DFT results

When monoclinic Sn3As2O (Cm) is calculated with r2SCAN meta-GGA, the ρ is 6.12 g/cm^3, the energy above the convex hull of competing phases is 197 meV per atom, the cohesive energy is 3.38 eV per atom and the density of states at the Fermi level is 0.26 per eV per atom.

We ran r2SCAN meta-GGA on TaIrAu (Pnma) and found that its ρ is 19.51 g/cm^3, its energy above the convex hull of competing phases is 57 meV per atom, its cohesive energy is 6.55 eV per atom and its density of states at the Fermi level is 0.26 per eV per atom.

When rhombohedral Ti3NbC2N2 (R-3m) is calculated with r2SCAN meta-GGA, the ρ is 5.93 g/cm^3, the energy above the convex hull of competing phases is 21 meV per atom, the cohesive energy is 7.04 eV per atom and the density of states at the Fermi level is 0.37 per eV per atom.

We ran r2SCAN+rVV10 on monoclinic Ta8Mo4AsSe23 (Cm) and found that its ρ is 7.97 g/cm^3, its energy above the convex hull of competing phases is 26 meV per atom and its density of states at the Fermi level is 0.26 per eV per atom.

We ran r2SCAN meta-GGA on tetragonal Ba3TiO5 (P4/nmm) and found that its ρ is 5.61 g/cm^3 and its cohesive energy is 5.80 eV per atom.

When CdBeS2 (Pna21) is calculated with r2SCAN meta-GGA, the ρ is 4.03 g/cm^3, the energy above the convex hull of competing phases is 31 meV per atom and the cohesive energy is 3.68 eV per atom.

We ran r2SCAN meta-GGA on tetragonal Fe2VSi (P42/mmc) and found that its ρ is 6.68 g/cm^3, its energy above the convex hull of competing phases is 36 meV per atom, its cohesive energy is 5.00 eV per atom and its density of states at the Fermi level is 0.61 per eV per atom.

We ran r2SCAN meta-GGA on tetragonal Li2BaAl2O2N2 (P4/m) and found that its ρ is 4.20 g/cm^3, its energy above the convex hull of competing phases is 244 meV per atom and its cohesive energy is 4.83 eV per atom.